## cubic ScIrTe (F-43m, cubic)
r2SCAN+rVV10 results
calculated density: 9.78 g/cm^3
ΔE vs. competing phases: 78 meV atom⁻¹
atomization energy per atom: 5.78 eV atom⁻¹

## hexagonal ReNi (P-6m2, hexagonal)
PBE results
calculated density: 15.56 g/cm^3
atomization energy per atom: 6.24 eV atom⁻¹
D(E_F): 1.06 per eV per atom

## monoclinic zirconium(IV) nitride (P2_1/m, monoclinic)
PBE results
calculated density: 4.77 g/cm^3
ΔE vs. competing phases: 97 meV atom⁻¹
atomization energy per atom: 7.11 eV atom⁻¹
experiment: Zr3N4 (cubic (c-Zr3N4), I-43d): density 7.15 g/cm³

## tetragonal Sc2OsSn (P4/mmm, tetragonal)
r2SCAN results
calculated density: 8.32 g/cm^3
ΔE vs. competing phases: 37 meV atom⁻¹
atomization energy per atom: 5.44 eV atom⁻¹
D(E_F): 0.24 per eV per atom

## NaAlC (F-43m)
r2SCAN results
calculated density: 2.68 g/cm^3
ΔE vs. competing phases: 701 meV atom⁻¹
atomization energy per atom: 3.52 eV atom⁻¹

## monoclinic LiCaC2N (Cm, monoclinic)
r2SCAN results
calculated density: 2.26 g/cm^3
atomization energy per atom: 5.29 eV atom⁻¹

## SrO (P63/mmc)
r2SCAN results
calculated density: 5.09 g/cm^3
ΔE vs. competing phases: 91 meV atom⁻¹
atomization energy per atom: 5.20 eV atom⁻¹
experiment: SrO (Fm-3m): cohesive energy 240 kcal/mol; SrO (cubic, Fm-3m): density 5.05 g/cm³

## trigonal NaLiF2 (P-3m1, trigonal)
r2SCAN results
calculated density: 2.81 g/cm^3
ΔE vs. competing phases: 85 meV atom⁻¹
atomization energy per atom: 4.08 eV atom⁻¹

## orthorhombic MnVO4 (Imma, orthorhombic)
r2SCAN+U results
calculated density: 4.46 g/cm^3
ΔE vs. competing phases: 5 meV atom⁻¹

## rhombohedral Al3CrO6 (R32, rhombohedral)
r2SCAN+U results
calculated density: 4.32 g/cm^3
ΔE vs. competing phases: 13 meV atom⁻¹

## cubic TiVF6 (Fm-3m, cubic)
PBE results
calculated density: 2.94 g/cm^3
ΔE vs. competing phases: -43 meV atom⁻¹
atomization energy per atom: 5.36 eV atom⁻¹

## orthorhombic CoMnFe2O6 (Ibca, orthorhombic)
r2SCAN+U results
calculated density: 5.23 g/cm^3
ΔE vs. competing phases: 51 meV atom⁻¹

## Sc3Ni4Ge4 (Immm)
r2SCAN results
calculated density: 6.68 g/cm^3
ΔE vs. competing phases: -22 meV atom⁻¹
atomization energy per atom: 4.97 eV atom⁻¹
D(E_F): 0.46 per eV per atom

## cubic lutetium oxyfluoride (F-43m, cubic)
r2SCAN+rVV10 results
calculated density: 9.55 g/cm^3
ΔE vs. competing phases: 61 meV atom⁻¹
atomization energy per atom: 6.91 eV atom⁻¹

## matlockite-type strontium fluorochloride (P4/nmm, tetragonal)
r2SCAN results
calculated density: 3.98 g/cm^3
ΔE vs. competing phases: -62 meV atom⁻¹

## triclinic Bi2SiTeO8 (P-1, triclinic)
r2SCAN results
calculated density: 8.29 g/cm^3
atomization energy per atom: 4.46 eV atom⁻¹